Rb<sub>2</sub>CaPuO<sub>6</sub> in Fm-3m | r2SCAN meta-GGA | volume 16.1 Å3/atom
La6Au2N in P21/c | r2SCAN meta-GGA | density of states at the Fermi energy including spin-orbit interaction 0.87 per eV per atom